| crystal | space group | theory | density of states at the Fermi level [per eV per atom] |
|---|---|---|---|
| La2IrCu | Amm2, orthorhombic | r2SCAN | 0.83 |